DFT results

HfZrO4 (Pc), W on Hf's site next to interstitial H, net spin 1 μB at charge +2 and 2 μB at charge +1, in a metastable form at charge +1
functional: hybrid DFT (HSE06)
remark: the pair isn't bound at some charges; the host also self-traps holes; such values missed their lab check
free-to-bound emission linewidth at 0 K (hole capture in charge state +1): 0.54 eV

SH/H-terminated Ge(100)-(2×1) (one of each per dimer, all SH on the same side of the dimer row), band of the Mo-Cl stretch of Cl bonded to Mo (mixed with the skeletal bend at Mo bonded to Cl, two O and S; one mode per cell) at the reacting site after the step S-H* + MoO2Cl2 → S-MoO2Cl* + HCl, 1.3 nm² cell
functional: r2SCAN+rVV10
remark: the product may have lower forms
harmonic wavenumber: 417 cm^-1
harmonic frequency of the deuterated isotopologue (D replacing H): 419 cm^-1

hydroxylated α-Al2O3(0001) with a bridging OH density of 15.3 nm⁻², band of the O-H stretch of OH bonded to two Al (2 modes per cell) at the reacting site after the step O-H* + O-SiMe2(NMe2)* → (O)2SiMe2* + HNMe2 (earlier: SiMe2(NMe2)2 binds at O-H and loses NMe2 as HNMe2), 1.4 nm² cell
functional: r2SCAN+rVV10
remark: not checked against measurements; the product may have lower forms
per-cell infrared absorption intensity for light polarized normal to the surface: 21 km/mol

gallium(III) nitride, P-Mn pair (P_N–Mn_Ga), charge +2, spin 1, about C3v symmetry, nucleus: P with 1 Mn at 2.16 Å and 3 Ga at 2.27 Å, part of the defect, 2.16 Å from the atom with the most spin
functional: DD-PBE0 on HSE06 geometries
remark: the isotropic part lacks core polarization
A_iso(³¹P): -38.1 MHz
³¹P anisotropic hyperfine coupling constant b (A∥ = a + 2b): -19.9 MHz